Computed values

TM gives ScTi2Zn6 (space group P6/mmm) a formation enthalpy of -0.24 eV atom⁻¹.